First-principles data

Task: estimate the HSE06 result for Heusler ZrRu2Sn (remark: without LO-TO splitting).
Answer: maximum zone-center phonon frequency (no LO-TO splitting) 224 cm-1

Task: estimate the optB86b-vdW result for tetragonal TaIrAuNi (No. 119).
Answer: ΔE_f -0.31 eV/atom

Task: estimate the r²SCAN result for cubic HfVF6 (No. 225).
Answer: ΔE_f -3.69 eV/atom

Q: What does r²SCAN+SOC give for tetragonal YSn2N3 (No. 139)?
A: The atomic volume is 14.4 Å^3/atom.

Task: estimate the WC result for MgZnSe2 (P3m1).
Answer: elastic-constant Debye temperature T_D 235.3 K

Task: estimate the HSE06 result for tetragonal Ba2CoAuN (No. 123) (at a pressure of 4.5 GPa).
Answer: electronic density of states near the Fermi level (within about 0.2 eV) 0.353 states/eV per atom

Q: What does r²SCAN give for hexagonal Al3BP4 (No. 186)?
A: The theoretical electronic band gap is 1.26 eV.

Task: estimate the HSE06 result for hexagonal MoCu2Al (No. 194).
Answer: electronic density of states near the Fermi level (within about 0.2 eV) 0.316 states/eV per atom, spin polarization near E_F 13.18 % and largest local spin magnetic moment μ_spin 1.436 μ_B

Q: What does LDA give for cubic NbMnRuIr (No. 216) (ε_biax = +0.5% in the (111) plane)?
A: The theoretical electronic band gap is 0.00 eV.

Task: estimate the GAM result for orthorhombic RhGaS (No. 31).
Answer: theoretical electronic band gap 0.45 eV

Q: What does HSE06 give for cubic manganese hexafluorozirconate (No. 225) (ε_biax = +0.5% in the (001) plane)?
A: The atomic volume is 17.7 Å^3/atom.

Q: What does PBEsol give for rhombohedral CaYAsS (No. 160)?
A: The atomic volume is 23.4 Å^3/atom.